Simulation summary

With MACE-MPA-0 (machine-learned potential), we obtain for FePd6Ru (P4/mmm) a lowest optical phonon at the zone centre (negative if imaginary) of 99.16 cm⁻¹.
With SevenNet-0 (machine-learned potential), we obtain for FeMn₅ (No. 38) a lowest optical phonon at the zone centre (negative if imaginary) of 89.19 cm⁻¹.
With PET-MAD-S 1.6 (machine-learned potential), we obtain for B3AlN3Sb (Pm) a lowest optical phonon at the zone centre (negative if imaginary) of 110.2 cm⁻¹.
With PET-OMat-S (machine-learned potential), we obtain for Al₃GaNi₄La₂ (No. 115) a lowest optical phonon at the zone centre (negative if imaginary) of 15.39 cm⁻¹.
Calculations on Sn₄Cd₄Se₇Te (No. 25) with PET-OMat-S (machine-learned potential) yield a lowest optical phonon at the zone centre (negative if imaginary) of -48.13 cm⁻¹.
Calculations on Au₂N₂C₂SO (No. 6) with r2SCAN+D3(BJ) yield a lowest optical phonon at the zone centre (negative if imaginary) of 38.06 cm⁻¹.
Calculations on GaYO₃ (No. 99) with rev-vdW-DF2 yield a lowest optical phonon at the zone centre (negative if imaginary) of 104.0 cm⁻¹.
Calculations on CuCo2Ni (I-4m2) with DFT-PBEsol yield a lowest optical phonon at the zone centre (negative if imaginary) of 191.7 cm⁻¹.
With SevenNet-0 (machine-learned potential), we obtain for Pb₂H₃Br (No. 164) (remark: doubtful: it relaxed to a cell whose proportions differ from the given one's by over 8%) a lowest optical phonon at the zone centre (negative if imaginary) of -315.5 cm⁻¹.
With SevenNet-0 (machine-learned potential), we obtain for Fe₁₁Si (No. 65) a lowest optical phonon at the zone centre (negative if imaginary) of 62.76 cm⁻¹.
Calculations on wurtzite CdO (+2% strain along [11-20], no Poisson relaxation) with AM05 yield a lowest optical phonon at the zone centre (negative if imaginary) of 60.44 cm⁻¹.
With SevenNet-0+D3(BJ) (machine-learned potential), we obtain for SnZnN₂ (No. 14) a lowest optical phonon at the zone centre (negative if imaginary) of 72.21 cm⁻¹.
Calculations on AlIn₂P₃ (No. 44) with AM05 yield a lowest optical phonon at the zone centre (negative if imaginary) of 68.63 cm⁻¹.
Calculations on NiLuSi (No. 109) with DFT-PBEsol yield a lowest optical phonon at the zone centre (negative if imaginary) of 80.71 cm⁻¹.
Calculations on TiIr2Ga (I4/mmm) with PET-OMat-S (machine-learned potential) yield a lowest optical phonon at the zone centre (negative if imaginary) of 106.2 cm⁻¹.
Calculations on BaSbSe₂F (No. 14) with SevenNet-l3i5+D3(BJ) (machine-learned potential) yield a lowest optical phonon at the zone centre (negative if imaginary) of 16.18 cm⁻¹.